Compound; Symmetry; Method; Minimum lutetium–oxygen bond distance d_min [angstrom]; Minimum strontium–oxygen bond distance d_min [angstrom]
Lu₂SrO₄; Cmcm; r2SCAN; 2.15; 2.43